1. vacuum-separated HfO2 (-111) slab containing 5 cation layers and constructed from the monoclinic structure (space group P21/c), each face losing 1 O per 44 Å² and gaining 2 Cl for every O lost: r2SCAN+rVV10 (remark: not checked against measurements) mean bond length of Cl bound to 2 cations (at the surface) 2.64 Å, mean Bader charge of Cl bound to 2 cations (at the surface) -0.68 e, mean bond length of O bound to 3 cations (at the surface) 2.11 Å, mean Bader charge of O bound to 3 cations (at the surface) -1.30 e, mean bond length of O bound to 4 cations (at the surface) 2.17 Å, mean Bader charge of O bound to 4 cations (at the surface) -1.33 e